Computed values

| formula | space group | system | theory | result |
|---|---|---|---|---|
| SrAl$_2$TiO$_6$ (strontium aluminum titanium oxide) | P4/mmm | - | DFT (PBEsol) | atomic volume 9.9 A^3/atom |
| Be$_3$CoO$_4$ (beryllium cobalt oxide) | I$\bar{4}$2m | - | DFT (PBE) | atomic volume 8.1 A^3/atom |
| ZnHfO$_3$ (zinc hafnium oxide) | R3c | sheared by +3% between the [11$\bar{2}$0] and [0001] axes | DFT (PBEsol) | computed lowest direct band-gap energy E$_{dir}$ 3.524 eV |
| In$_3$Cu$_5$O$_4$ (indium copper oxide) | C2/m | - | DFT (PBEsol) | unit cell dimension a 10.16 angstrom; cell length b 5.829 angstrom; c-axis length 7.665 angstrom; ρ$_{calc}$ 6.205 g/cm^3; average distance from each atom to its closest neighbor 1.978 angstrom; lattice parameter β (conventional cell) 121.2 degrees |
| Fe2SiP | Pmc21 | spins alternating (001) planes | DFT (PBE) | D(E) averaged from about 0.2 eV below to about 0.2 eV above E$_F$ 0.766 states/eV per atom; largest local magnetic moment (spin contribution) 0.818 μ_B; E − E$_{FM}$ (reference started ferromagnetic) 8.08 meV per Fe atom |
| ordered Al$_{0.75}$Ga$_{0.25}$H$_3$ | R$\bar{3}$m | - | DFT (PBEsol) | atomic volume 11.6 A^3/atom |
| ordered Mg$_{0.5}$Cd$_{0.5}$Te | R3m | +1.5% biaxial strain in (0001), no Poisson relaxation | DFT (PBEsol) | computed energy band gap 1.17 eV |
| MgGeO$_3$ | C2/m | +2% biaxial strain in (001), no Poisson relaxation | MACE-MPA-0 (machine-learned potential) | E$_{strain}$ 7.721 meV/atom; direction-averaged in-plane stress σ$_{ip}$ (positive for tension) 5.206 GPa |
| Ga4As3 | R-3m | - | PET-OMat-S (machine-learned potential) | lowest Γ-point phonon frequency excluding acoustic modes (imaginary reported as negative) 26.86 cm⁻¹ |
| Co$_2$Ni$_3$Si$_{10}$ (cobalt nickel silicide) | Immm | +2% biaxial strain parallel to (001) | PET-OMat-S (machine-learned potential) | atomic volume 13.3 A^3/atom |
| Zr2TiS6 | P-3m1 | - | DFT (PBE) | ρ$_{calc}$ 4.201 g/cm^3; average distance from each atom to its closest neighbor 2.528 angstrom; unit cell dimension a 4.674 angstrom; c-axis length 8.831 angstrom; avg. 1NN shell distance (S site) 2.898 angstrom |
| TiSiO$_4$ | P2 | - | optB88-vdW | electron effective mass 2.48 mₑ |
| ZrWS$_3$Se | P3m1 | - | rev-vdW-DF2 | ρ$_{calc}$ 5.991 g/cm^3; average distance from each atom to its closest neighbor 2.516 angstrom; unit cell dimension a 3.473 angstrom; c-axis length 11.95 angstrom; average distance from the Zr site to its 6 nearest neighbors 2.535 angstrom |
| SnGe$_2$SiO$_8$ | Cmm2 | - | DFT (PBE) | computed lowest direct band-gap energy E$_{dir}$ 2.100 eV |
| MoCSi | I4mm | +1.6% biaxial strain in (001), no Poisson relaxation | PET-OMat-S (machine-learned potential) | E$_{strain}$ 10.80 meV/atom; direction-averaged in-plane stress σ$_{ip}$ (positive for tension) 8.651 GPa |
| ZrTiSi2 | Pmn21 | -4.5% uniaxial strain along [010] | DFT (PBEsol) | computed energy band gap 0.00 eV |